According to r²SCAN + T-matrix and Boltzmann transport, substitutional tantalum on the silicon site in 4H-SiC (4H polytype, quasicubic silicon site, +1 charge state, without phonon-electron scattering, orientational average) (remark: this method missed its lab check on dopants that give free carriers; the defect's scattering is probably a little low) has a threshold defect concentration (10% decrease in lattice thermal conductivity κ_lat, 300 K) of 8.6e+17 cm^-3 and a threshold defect concentration (50% decrease in lattice thermal conductivity κ_lat, 300 K) of 2.9e+19 cm^-3.